Computed values

r²SCAN+rVV10 run on bare Mo(110) slab, MoCl5 adsorbed on a full inhibitor layer of benzenethiol (bound by PhSH → C6H5* + S* + ½ H2; 2.0 per nm²), less one molecule per cell,, 1.54 nm² supercell (remark: not checked against measurements) finished: energy change on adsorption of the intact molecule (negative if bound) = -6.84 eV
HSE06+D3(BJ)//r²SCAN+rVV10 run on Ag_6 on bare Ge(100)-p(2×2) with tilted (buckled) dimers, lowest total energy among the structures sampled, no cluster-surface reaction (remark: the same calculation in r2SCAN+rVV10 missed its lab check; the program warned about an electronic state) finished: mean adsorption energy per atom relative to free atoms (positive = exothermic) = 2.51 eV, binding energy relative to separate adsorbed clusters of 4 and 2 atoms (positive if bound) = 0.31 eV
ωB97X-D3(BJ) run on reaction SiHCl3(g) + SiH4(g) → SiH3SiHCl2(g) + HCl(g) finished: entropy of reaction at 298 K and 1 bar = 20.5 J/(mol K), ZPE contribution to the enthalpy of reaction = -3.5 kJ/mol
r²SCAN on HSE06 geometries run on quartz (silica) (No. 154), F_O-Sn_Si, charge 0, spin 1/2, about C1 symmetry, nucleus: O with 1 Si at 1.59 Å and 1 Sn at 1.93 Å, 1.93 Å from the atom with the most spin finished: ¹⁷O quadrupole coupling constant = -5.04 MHz, local spin population from Voronoi analysis = 0.108 electrons
r²SCAN+rVV10 run on wurtzite GaN containing 16.7 at.% yttrium relative to total cations, (0001) film, +2% biaxial strain, Ga40Y8N48 SQS cell, homogeneous polarization switching via the h-BN-like structure (remark: this method missed its lab check; real films switch at far lower fields) finished: intrinsic coercive field from the maximum slope of the switching path, forward = 30.9 MV/cm, intrinsic coercive field from max. dE/dP along the path, backward switching = 31.0 MV/cm
r2SCAN run on threefold-coordinated Ge with two Si and one Ge neighbours and an unpaired dangling bond, near SiO2 on relaxed Si0.25Ge0.75(001), 1.4 angstroms inside the Si0.25Ge0.75 from interface 1 (remark: one site in one model; shallow levels aren't counted) finished: thermodynamically stable charge state for E_F at the Si0.25Ge0.75 valence band maximum = 0.00 e, lowest-energy charge state with the Fermi level at the Si0.25Ge0.75 CBM = -1 e
HSE06 (partly with r²SCAN force constants) + T-matrix and Boltzmann transport run on cubic gallium antimonide, point defect B_Sb, 1×10²⁰ cm⁻³ of defects in the -2 charge state, neglecting phonon-carrier scattering (remark: the same calculation in r2SCAN missed its lab check on dopants that give free carriers; the defect's scattering is probably a little low) finished: κ_L at 200 K = 35.5 W m⁻¹ K⁻¹, κ_L at 400 K = 20.1 W m⁻¹ K⁻¹, κ_L at 600 K = 13.8 W m⁻¹ K⁻¹
LDA run on tetragonal (P42/nmc) ZrO2 with Y on 12.5% of the cation sites and Mo on 6.25% of the cation sites, stress-free, one quasi-random Zr26Y4Mo2O64 cell (remark: not checked against measurements) finished: tr(ε_∞)/3 = 5.59